Simulation summary

transition-state theory on ωB97M-V//r2SCAN+rVV10 run on amorphous SiO2 with 4.1 OH per 100 Å² of surface, reaction [C4H10O3P]* + Ru(dmbd)(CO)3 → [C4H10O3P]Ru(dmbd)(CO)2* + CO (Ru(dmbd)(CO)3 = tricarbonyl(2,3-dimethylbutadiene)ruthenium) at a full inhibitor layer of butylphosphonic acid (bound by BuPO3H2 + OH* → PC4H10O3* + H2O; 3.4 per nm²), less one molecule per cell,, 1.45 nm² cell, gas at 10 Pa (remark: not checked against measurements; a higher saddle may lie on the way; an unconfirmed saddle; one patch of a glass that a learned potential made; the reference layer relaxed to a lower form; the slab has a lower form; with estimated vibrations) finished: Arrhenius activation energy of the reaction from the adsorbed state (250 °C) = 1.66 eV, log10 of the rate constant of the reaction from the adsorbed state in s⁻¹ (250 °C) = -2.3, log10 of the reverse rate constant in s⁻¹ (250 °C) = 8.8, log10 of the reaction probability per collision (250 °C) = -12.9
r2SCAN run on amorphous InGaZnO4, O atom (bonded to 3 In and 1 Ga; 3.99 Å from the defect) at an O vacancy holding one H (charge +1; as H on metal; the missing O was bonded to 1 In and 2 Ga; nearest metals Ga at 1.9 Å, Ga at 2.1 Å, In at 2.3 Å, Zn at 2.8 Å and Zn at 3.1 Å) (remark: not checked against measurements; a learned potential made the glass; includes a lasting rearrangement of the glass; without the cell's charged background, about 0.2 eV higher per unit of positive charge; with the core hole its sign may differ) finished: initial-state O 1s binding-energy shift (relative to its element's mean in the defect-free film) = -0.27 eV, initial-state O 1s binding-energy shift (relative to the same atom without the defect) = 0.10 eV